Simulation summary

Task: estimate the RPBE//rev-vdW-DF2 result for Ni(CO) adsorbed on Si-terminated NiSi2(111) (remark: the same calculation in rev-vdW-DF2 missed its lab check).
Answer: energy of formation from Ni(s), CH4(g), H2O(g) and H2(g) 1.07 eV

Task: estimate the RPBE//r²SCAN+rVV10 result for the reaction O-Si(nPr)(OMe)2* + H2O + H2O → O-Si(nPr)(OH)(OMe)* + MeOH + H2O (co-reactant's ligand exchange; following O-H* + Si(nPr)(OMe)3 → O-Si(nPr)(OMe)2* + MeOH; the grafted Si is bonded to one O of the surface) on alpha-cristobalite SiO2 (101) surface, single silanol coverage 4.9 /nm² (surface cell area 1.63 nm²) (remark: not checked against measurements).
Answer: coadsorption energy E_co-ads of both molecules before they react, negative if bound -0.55 eV, reaction energy ΔE, separated reactants → separated products -0.26 eV, reaction energy from separated reactants to separated products, best site found -0.17 eV, pre-desorption reaction energy, from separated reactants to adsorbed products -0.32 eV and energy required to desorb both gaseous products 0.05 eV